Computed values

tetragonal Y<sub>3</sub>PtAg<sub>2</sub> (P4/mmm, tetragonal) / DFT-PBEsol / volume: 22.1 Å^3/atom
cubic Be<sub>4</sub>IrGa (F-43m, cubic) / DFT-PBEsol / incompressibility: 190 GPa
tetragonal Ag<sub>2</sub>ZnSiTe<sub>4</sub> (I-42m, tetragonal) / MACE-MPA-0 (machine-learned potential) / formation enthalpy: -0.19 eV atom⁻¹
tetragonal CuHg<sub>2</sub>AlSe<sub>4</sub> (I-4, tetragonal) / hybrid DFT (HSE06) / electron effective mass m*: 0.08 m_0
monoclinic KAgZn<sub>3</sub>O<sub>4</sub> (Cm, monoclinic) / hybrid DFT (HSE06) / computed energy band gap: 1.81 eV
tetragonal FeSi<sub>2</sub> (iron disilicide) (P4/mmm, tetragonal) / rVV10 (remark: without LO-TO splitting) / maximum zone-center phonon frequency (no LO-TO splitting): 531 cm-1
cubic TaPtCuZn (F-43m, cubic) / DFT (r2SCAN) / unit-cell edge length a: 6.166 Å / mass per unit volume: 14.31 g/cm³ / mean distance to the closest neighbouring atom: 2.670 Å
cubic NiSn<sub>2</sub> (Fm-3m, cubic) / DFT (LDA) / polycrystalline shear modulus in the Voigt-Reuss-Hill approximation: 36.60 GPa / E<sub>VRH</sub>: 98.23 GPa / elastic stiffness coefficient c<sub>11</sub>: 170.9 GPa / elastic stiffness coefficient c<sub>12</sub>: 69.73 GPa / elastic stiffness coefficient c<sub>44</sub>: 29.40 GPa / Poisson's ratio (Hill): 0.342
rhombohedral Li<sub>4</sub>BaBi<sub>2</sub> (R-3m, rhombohedral) / DFT (r2SCAN) / electron effective mass m*: 0.39 m_0
Zr2SnGeO8 (Cmmm) / GW (G0W0 from r²SCAN) / computed minimum direct band gap: 3.554 eV
hexagonal Ti<sub>6</sub>CoSe<sub>2</sub> (P-62m, hexagonal) / MACE-MPA-0 (machine-learned potential) / formation enthalpy: -0.65 eV atom⁻¹
rhombohedral CaIn<sub>2</sub>PbBr<sub>6</sub> (R3, rhombohedral) / HLE17 / computed energy band gap: 3.78 eV
rhombohedral YCd<sub>2</sub>SbO<sub>6</sub> (R3, rhombohedral), on the lattice of YCd2BiO6 / evGW0@r²SCAN / computed energy band gap: 3.49 eV
rhombohedral Hg<sub>7</sub>Se<sub>6</sub>Te (R3m, rhombohedral), at 1 GPa / SevenNet-0+D3(BJ) (machine-learned potential) / volume: 29.7 Å^3/atom
rhombohedral Ga<sub>7</sub>P<sub>5</sub>As<sub>2</sub> (R3m, rhombohedral) / hybrid DFT (HSE06) / computed minimum direct band gap: 1.954 eV
Y2B (R-3m) / LAK / DOS within ~0.2 eV of E<sub>F</sub>: 1.326 states/eV per atom / mean carrier speed at the Fermi energy: 1.881 10⁵ m/s